Computed values

La4AgPdNi6As8 [I-42m]
functional: PBEsol
energy of mixing from La2PdNi3As4 and La2AgNi3As4 in the P-4m2 structure: 0.340 meV/atom